Calculated properties

Task: estimate the HSE06 ΔSCF on r2SCAN+rVV10 geometries result for a surface Ge atom (bonded to 3 Si, and to C of the adsorbate; 2.0 Å below the adsorbate-free surface's top heavy atom) beside reacted GaMe3 (split into C2H6ClGa (with Cl from the slab, on Cl) and CH3 (on Ge)) on (2×1)-reconstructed Si₀.₅Ge₀.₅(100) with each dimer atom capped by a single Cl (adsorbate coverage of 0.82 per nm²) (remark: its lab check passed, but had no case like this; one random arrangement of the alloy; a 3p hole stands in for the 3d one; other products may be lower).
Answer: Ge 3d5/2 BE (vs. E_vac of the adsorbate-free surface, one-point calibration to experiment) 35.16 eV and Ge 3d5/2 chemical shift referenced to the substrate's own Ge 3d5/2 line 0.05 eV

Q: What does r2SCAN ΔSCF on r2SCAN+rVV10 geometries give for a surface Ge atom (bonded to 3 Ge, and to Cl of the adsorbate; 0.5 Å below the adsorbate-free surface's top heavy atom) beside the adsorbed product of the step AlCl3 → AlCl2* + Cl* on bare Ge(100) in the p(2×2) buckled-dimer reconstruction (adsorbate coverage of 0.78 per nm²) (remark: its lab check passed, but had no case like this; a 3p hole stands in for the 3d one; the product may have lower forms)?
A: The Ge 3d5/2 BE (vs. E_vac of the adsorbate-free surface, one-point calibration to experiment) is 34.33 eV, the Ge 3d5/2 chemical shift referenced to the substrate's own Ge 3d5/2 line is 0.53 eV, the initial-state contribution to the Ge 3d5/2 core-level shift relative to the substrate peak is 0.34 eV and the final-state contribution to the Ge 3d5/2 core-level shift relative to the substrate peak is 0.19 eV.